Simulation summary

gaseous Mo(C2H5)CpI(CO)(NO) by ωB97X-D3(BJ) => μ 5.01 D
hydroxylated (010) surface of β-Ga<sub>2</sub>O<sub>3</sub> with terminal and bridging OH densities of 5.8 and 5.8 nm⁻², respectively, reaction O-H* + (O)2GaEt* → (O)3Ga* + C2H6 (later ligand exchange; following O-H* + GaEt3 → O-GaEt2* + C2H6 and then O-H* + O-GaEt2* → (O)2GaEt* + C2H6; the grafted Ga is bonded to two O and two OH of the surface), slab model with a 1.37 nm² lateral cell by r2SCAN+rVV10 => ΔE<sub>ZPE</sub> of activation -0.14 eV, difference in zero-point energy between the separated products and the reactant state (products minus reactant) -0.04 eV
amorphous 3:2:1 indium-gallium-zinc oxide, O atom (bonded to 2 In and 1 Ga; 2.41 Å from the defect) at an O vacancy (charge +2; the missing O was bonded to 2 In and 1 Ga; nearest metals In at 2.0 Å, In at 2.4 Å, Ga at 2.6 Å, Ga at 3.0 Å and Ga at 3.4 Å) by HSE06 on r2SCAN geometries (remark: such values missed their lab check; a learned potential made the glass) => ¹⁷O C_Q 5.24 MHz
amorphous InGaZnO4 of low density (5.24 g/cm³), Ga atom (bonded to 4 O; 3.74 Å from the defect) at interstitial H (charge +1; as a hydroxyl; nearest metals In at 2.6 Å, In at 2.6 Å, In at 2.9 Å, Ga at 3.1 Å and In at 3.1 Å) by DFT-r2SCAN (remark: not checked against measurements; a learned potential made the glass; without the cell's charged background, about 0.2 eV higher per unit of positive charge; with the core hole its sign may differ) => Ga 1s binding energy shift in the initial-state approximation, relative to the Ga mean in the pristine film 0.03 eV, initial-state Ga 1s core-level shift (CLS) from the same atom's binding energy in the pristine structure 0.02 eV
rhombohedral barium titanate, As<sub>i</sub> by DFT-HSE06 => r<sub>min</sub>(As–O), charge state q = +5 1.72 angstrom, r<sub>min</sub>(As–O), charge state q = +3 1.74 angstrom, r<sub>min</sub>(As–O), charge state q = +1 1.84 angstrom, r<sub>min</sub>(As–O), charge state q = -1 1.76 angstrom
Ge/Ti co-substituted Pca2₁ Hf<sub>0.5</sub>Zr<sub>0.5</sub>O<sub>2</sub> (Ge on 6.25% of cation sites, Ti on 6.25% of cation sites), zero external stress, random alloy modelled by one Hf<sub>14</sub>Zr<sub>14</sub>Ge<sub>2</sub>Ti<sub>2</sub>O<sub>64</sub> SQS by DFT-HSE06 (remark: not checked against measurements; the polar phase is strongly distorted) => orientationally averaged ε<sub>∞</sub> 4.53
rhombohedral lanthanum aluminate, migration of the sodium interstitial, path: the lowest for long-range travel, charge +1 by DFT-r2SCAN (remark: rough, as the host's stress is far from linear; not checked against measurements) => lowest principal value of the elastic dipole difference, saddle point minus orientation-averaged ground state (positive = expansive) -10.2 eV, middle eigenvalue of ΔP = P<sub>saddle</sub> − ⟨P<sub>ground</sub> state⟩, with ⟨ ⟩ the average over orientations (positive for lattice expansion) -6.2 eV, largest principal value of the saddle-point elastic dipole tensor relative to the orientationally averaged ground-state dipole tensor (positive for lattice expansion) 24.5 eV
B dopant on the Al sublattice at the (21-30)-plane 180° domain wall in wurtzite AlN, IDB* with kinks every 2½ cells, wall stepping by motion of these kinks, +2% biaxial strain perpendicular to the polar axis, charge state 0, one defect per 82 Å² of wall area by PBEsol on r2SCAN+rVV10 geometries (remark: not checked against measurements) => defect binding energy at the domain wall, where positive values favor binding 0.125 eV, magnitude of ΔE between the domains on either side of the wall 0.000 eV